Simulation summary

| Formula | Space group | System | Method | Remark | Result |
|---|---|---|---|---|---|
| C at an interstitial site near the interface between (112̄0)-oriented 4H-SiC and its SiO₂ overlayer | - | 4.7 Å into the amorphous SiO2 from interface 1, bonded to 2 O + 1 Si at charge +2, bonded to 1 O + 2 Si at charge -2, Fermi level at the VBM of 4H-SiC, against graphite | HSE06 | one site in one model; includes a wider rearrangement of the stack; not checked against measurements | formation energy (charge 0) 4.62 eV |
| clean Mo(110) surface | - | reaction [C4H9O3P]H* + Mo(NtBu)2(NMe2)2 → [C4H9O3P]Mo(NtBu)2(NMe2)* + HNMe2 (Mo(NtBu)2(NMe2)2 = bis(tert-butylimido)bis(dimethylamido)molybdenum) at a full inhibitor layer of butylphosphonic acid (bound by BuPO3H2 → PC4H10O3* + ½ H2; 5.9 per nm²), 1.54 nm² surface unit cell | rev-vdW-DF2//r²SCAN+rVV10 | not checked against measurements; from a constrained structure, not a true saddle | transition-state energy (relative to the separated reactants) 6.10 eV; activation barrier (from the adsorbed state) 6.61 eV |
| polar dissociation of an isolated TiClBr molecule to TiBr⁺ and Cl⁻ by electron impact | - | - | r²SCAN-D4//ωB97X-D3(BJ) | not checked against measurements; an electronic state is unsure | thermochemical threshold energy at 0 K 8.45 eV |
| OH-terminated α-quartz SiO₂(0001) with 9.7 OH nm⁻² as geminal silanols | - | B atom (bonded to 3 Cl, and to O of the surface) of intact adsorbed BCl3, adsorbate coverage of 0.70 per nm² | PBEsol ΔSCF on r²SCAN+rVV10 geometries | not checked against measurements | core-level B 1s binding-energy shift (relative to B bonded to 3 Cl in gaseous BCl3) -1.18 eV |
| a free-standing (100) film of 8 cation layers cut from tetragonal (P42/nmc) ZrO2 | - | indexed on a 3.6 × 3.6 × 5.2 Å cell, bare | r²SCAN on r²SCAN+rVV10 geometries | not checked against measurements; the film left that phase as it relaxed, and what it became depends on the search | excess energy per surface area (mean of both faces, relative to the crystal) 1.312 J/m²; energy relative to the bulk monoclinic (P21/c) phase 462.7 meV per cation; magnitude of the difference between its faces' vacuum levels 0.00 eV |
| clean a-InGaZnO₄ | - | etch step *GaF2 + HF(g) → *GaF2-F + H (on 1 O) (HF splitting its H-F bond; once the site has reacted with 2 HF), surface unit cell of 1.16 nm² | r²SCAN+rVV10 | one patch of a glass that a learned potential made | zero-point correction to the activation barrier (from the adsorbed state) -0.07 eV; zero-point correction to the transition-state energy (relative to the separated reactants) 0.03 eV; zero-point correction to the adsorption energy before reaction 0.09 eV |
| monoclinic HfO₂(1̄11) hydroxylated to 2.3 bridged and 2.3 terminal OH groups/nm² | - | surface O atom (bonded to 3 Hf, and to Hf of the adsorbate; 1.3 Å below the adsorbate-free surface's top heavy atom) beside the adsorbed product of the step O-H* + Hf(NEtMe)4 → O-Hf(NEtMe)3* + HNEtMe, adsorbate coverage of 0.76 per nm² | r²SCAN on r²SCAN+rVV10 geometries | the product may have lower forms | Bader charge of O (ground state) -1.37 e; Bader charge of O (with the core hole, counting its charge) -0.84 e |
| Si(100)-(2×1) passivated with one Cl per dimer atom (two per dimer) | - | etch step (*Si)SiCl3 + *Si-Cl → *Si-*Si + SiCl4(g) (SiCl4 leaving, with a neighbour's Cl; once the site has reacted with 2 Cl2), surface unit cell of 1.18 nm² | transition-state theory on HSE06-D3(BJ)//r²SCAN+rVV10 | r2SCAN+rVV10 missed its lab check on barriers; includes the strain of a crowded layer | log10 of the rate constant of crossing the barrier in s⁻¹ (25 °C) 5.3; log10 of the rate constant of crossing the barrier in s⁻¹ (250 °C) 8.9; log10 of the rate constant of crossing the barrier in s⁻¹ (600 °C) 10.8 |
| the gas-phase dissociation SiH(NHtBu)2 → Si(NHtBu)2 + H | - | - | PBE0-D3(BJ)//ωB97X-D3(BJ) | not checked against measurements | bond dissociation energy at 0 K 1.77 eV |
| reaction Ru(cod)* → Ru* + cod* on Ru(0001) | - | cod: 1,5-cyclooctadiene | rev-vdW-DF2 | DFT didn't follow the whole path | Ru-C distance in the transition state (breaking bond) 3.38 Å; magnitude of the transition state's imaginary frequency (rigid slab) 55 cm-1; net Bader charge on the adsorbate in the transition state -0.35 e; zero-point correction to the forward barrier -0.05 eV |
| Ta grown pseudomorphically on the clean TaC(100) surface | - | 1 ML thick | r²SCAN+rVV10 | - | work function 4.44 eV; shortest distance from the first layer to substrate C 2.06 Å; Bader charge per atom of the first layer 0.37 e; magnitude of the top layer's Hirshfeld spin moment per atom 0.00 μB; top layer's d-band centre relative to the Fermi level 0.93 eV |
| Al in place of one Si atom in the top plane of the Si-terminated C49-TiSi2(021) surface | - | axes a < c < b | rev-vdW-DF2 | the real surface would probably be partly covered by its own adatoms; metastable, as the impurity lies lower away from the site | height of Al above the clean surface's top atoms 0.26 Å; displacement of Al from the lattice site 0.26 Å; distance from Al to the nearest Si 2.50 Å; distance from Al to the nearest Ti 2.79 Å; Bader charge of Al 0.23 e; largest displacement of a host atom 0.10 Å |
| a-Al₂O₃ with a surface OH coverage of 7.2 per nm² | - | reaction [C4H12NSi]* + Mo(MeCp)(CO)2(NO) → [C4H12NSi]Mo(MeCp)(CO)(NO)* + CO (Mo(MeCp)(CO)2(NO) = dicarbonyl(methylcyclopentadienyl)(nitrosyl)molybdenum) at a full inhibitor layer of bis(dimethylamino)dimethylsilane (bound by SiMe2(NMe2)2 + H* → SiC4H12N* + C2H7N; 1.8 per nm²), less one molecule per cell,, 1.11 nm² supercell, gas pressure 10 Pa | transition-state theory on rev-vdW-DF2//r²SCAN+rVV10 | not checked against measurements; an unconfirmed saddle; one patch of a glass that a learned potential made; the slab has a lower form; with estimated vibrations | log10 of the net rate per site in s⁻¹, ignoring competing reactions (150 °C) -17.3; log10 of the net rate per site in s⁻¹, ignoring competing reactions (250 °C) -14.4; log10 of the net rate per site in s⁻¹, ignoring competing reactions (350 °C) -12.4 |
| wurtzite GaN with Mg on 25% of the cation sites and Ta on 12.5% of the cation sites | - | stress-free, one quasi-random Ga30Mg12Ta6N48 cell | r²SCAN+rVV10 | - | effective coordination number of Ga 3.9; mean bond length of Ga 1.951 Å; effective coordination number of Ta 4.0; mean bond length of Ta 1.948 Å; effective coordination number of Mg 3.9; mean bond length of Mg 2.048 Å |
| amorphous Si-O-C network in which 9% of the atoms are C and none are H (model stoichiometry Si₄₂C₁₀O₆₄) | - | reaction Si-O + HCl → Si-Cl + H-O of one molecule with one Si-O bond, for one representative 1.63 Å Si–O bond, attacked Si coordinated by 4 O, leaving O by 2 Si, Si–O–Si angle 134° | r²SCAN+rVV10 | not checked against measurements; the glass is a bond-switching model | energy of the molecule beside the bond before it reacts (relative to the free gas and the empty glass) 0.92 eV |
| α-Ga₂O₃ | R3̄c | Si substitutional on Ga, +1 charge state, 1 × 10²⁰ defects per cm³, excluding scattering by free carriers, isotropic average | PBEsol (partly with r²SCAN force constants) + T-matrix and Boltzmann transport | the same calculation in r2SCAN missed its lab check on dopants that give free carriers | lattice thermal conductivity at 300 K (with only the defect's mass change) 14.9 W/(m K) |
| neutral Sr atom interacting with a neutral Hf atom in vacuum | - | lowest-energy state found, with respect to the isolated atoms | scalar-relativistic LDA | not checked against measurements | interaction energy (0.8 Å apart) 561.3 eV; interaction energy (0.9 Å apart) 347.3 eV; interaction energy (1 Å apart) 219.3 eV |
| reaction CoCp(CO)2(g) + 6 SiH2Cl2(g) → CoSi2(s) + 4 SiHCl3(g) + 5/2 C2H2(g) + 2 CO(g) + 4 H2(g) | - | - | RPBE//rev-vdW-DF2 | this method missed its lab check, putting depositions too far uphill | electronic reaction energy 5.05 eV; reaction free energy with each gas at 1 bar (200 °C) 1.27 eV; reaction free energy with each gas at 1 bar (300 °C) 0.59 eV; reaction free energy with each gas at 1 bar (400 °C) -0.11 eV |
| clean SrO-terminated (001) surface of tetragonal SrTiO₃ | - | etch step *Sr + *OH + HCl(g) → *Sr-Cl + H2O(g) (HCl turning OH into H2O, with its Cl going to Sr; once the site has reacted with 1 HCl), surface unit cell of 1.21 nm² | r²SCAN+rVV10 | - | zero-point correction to the adsorption energy before reaction 0.01 eV; zero-point correction to the reaction energy (from the separated reactants to the separated products) 0.05 eV |
| interstitial oxygen near the interface between amorphous SiO₂ and the underlying amorphous InGaZnO₄ | - | depth of 1.1 Å in amorphous InGaZnO₄ from interface 2, 3 In neighbor(s) in charge state +2, 1 Ga and 2 Zn neighbor(s) in charge state -2 | r²SCAN | one site in one model; a metastable level in HSE06; the glass itself may hold the carrier; the defect moves or rebonds away from this site; the same calculation in HSE06 missed its lab check | transition level above valence band of amorphous InGaZnO4 (0/-1) 1.07 eV |
| Pbcn-phase HfO₂ with In and Ta substituting 3.12% and 3.12% of the cations, respectively | - | zero pressure, one Hf₃₀InTaO₆₄ SQS | HSE06 on r²SCAN+rVV10 geometries | not checked against measurements | calculated band gap (counting any defect levels) 5.96 eV |
| adsorbed Si atom on Si-terminated RuSi(210) (CsCl structure) | - | bulk-terminated, minimum-surface-energy termination | r²SCAN | not checked against measurements; this ideal face wouldn't be stable in equilibrium | Vineyard attempt frequency (along [001]) 11 THz; magnitude of the saddle's imaginary frequency (along [001]) 4.4 THz |
| Cu(111) (bare) vs. AlN(0001) (top Al atoms: 75% NH₂, 25% NH₃) | - | initial uptake of HfCl4 with no inhibitor, under 10 Pa of precursor | transition-state theory on rev-vdW-DF2//r²SCAN+rVV10 (no better than guessing on published processes) | this method missed its lab check on sticking probabilities; first steps on ideal surfaces, not a film's selectivity; the limits are for a further step that takes 1 s or no time; this approach missed its lab check on selectivity | lower limit of log10 of the uptake rate on Cu(111) over that on AlN (150 °C) -8.0; lower limit of log10 of the uptake rate on Cu(111) over that on AlN (250 °C) -8.6; lower limit of log10 of the uptake rate on Cu(111) over that on AlN (350 °C) -8.9; upper limit of log10 of the uptake rate on Cu(111) over that on AlN (150 °C) 0.8; upper limit of log10 of the uptake rate on Cu(111) over that on AlN (250 °C) 1.6; upper limit of log10 of the uptake rate on Cu(111) over that on AlN (350 °C) 2.1 |
| a-GaZnO (Ga:Zn = 1:5) | - | O atom (bonded to 1 Ga and 2 Zn; 3.86 Å from the defect) at interstitial H (charge +1; as a hydroxyl; nearest metals Zn at 2.4 Å, Zn at 2.4 Å, Zn at 2.6 Å, Zn at 2.8 Å and Zn at 2.8 Å) | r²SCAN | not checked against measurements; a learned potential made the glass; includes a lasting rearrangement of the glass; without the cell's charged background, about 0.2 eV higher per unit of positive charge; with the core hole its sign may differ | initial-state O 1s binding-energy shift (relative to its element's mean in the defect-free film) -0.19 eV; initial-state O 1s binding-energy shift (relative to the same atom without the defect) -0.05 eV |